First-principles data

Crystal & Symmetry & Case & Theory & Remark & Surface energy [J/m2] \\
\hline
KAg15Al16Te8Se24 & P1 & (11-2)-oriented surface & DFT (r2SCAN) & - & 0.4 \\
HfTi2O & Cmmm & (021) surface & DFT (r2SCAN) & - & 2.1 \\
SrLaInO4 & Pnma & (410)-oriented surface & DFT (r2SCAN) & - & 1.0 \\
Ca2Pt7AlP3 & I-4m2 & (116) surface & DFT (r2SCAN) & - & 1.1 \\
CuScS2 & P3m1 & (10-12)-oriented surface & r2SCAN+rVV10 & - & 0.7 \\
Ca2YBiO6 & R3 & (01-12) surface & DFT (r2SCAN) & may be polar & 1.2 \\
Sc4SbTe4 & C2/m & (101)-oriented surface & r2SCAN+rVV10 & - & 0.6 \\
Ga4Sb3As & I-42m & (102)-oriented surface & r2SCAN+rVV10 & - & 0.7 \\